First-principles data

Compound	Space group	System	Functional	Remark	Result
diamond cubic Si	Fd-3m	Au on Si's site next to Te on Si's site, charge 0, spin 1/2, about Cs symmetry, nucleus: Si with 3 Si at 2.32 to 2.36 Å and 1 Au at 2.37 Å, 2.37 Å from the atom with the most spin, mean of 2 alike	PBEsol on HSE06 geometries	-	local spin population from Voronoi analysis 0.147 electrons
GaAs	-	S–H complex (S_As–H_i), spin state with total moment 0 μB for defect charge +2 and 1 μB for defect charge +1, metastable form of the defect at charge +2	HISS + one-dimensional multiphonon theory with HSE06 coupling	one charge is never the lowest (negative U); the pair isn't bound at some charges; depends on where the coupling is taken; such values missed their lab check badly, and real capture can be far faster	direct multiphonon hole capture cross-section at 300 K, charge state +1 1.3e-16 cm²
Al3Sc	Pm-3m	randomly placed Nb atoms on Sc sites, 2.9 defects per 100 lattice sites, i.e. 12% of the Sc sublattice	PBEsol	-	typical nearest-neighbour Nb–Nb separation 5.12 Å; typical separation of Nb from its nearest Sc neighbour 4.04 Å; typical separation of Nb from its nearest Al neighbour 2.84 Å; typical nearest-neighbour Sc–Sc separation 4.04 Å; typical separation of Sc from its nearest Al neighbour 2.86 Å; typical nearest-neighbour Al–Al separation 2.86 Å
polar orthorhombic (Pca21) ZrO2 with Sn on 6.25% of the cation sites	-	(001) film at +2% biaxial strain, one quasi-random Zr30Sn2O64 cell, uniform polarization reversal with oxygen crossing the cation planes, through Pbcm	r2SCAN+rVV10	this method missed its lab check; real films switch at far lower fields	intrinsic coercive field from max. dE/dP along the path, forward switching 13.4 MV/cm; intrinsic coercive field from the maximum slope of the switching path, backward 13.4 MV/cm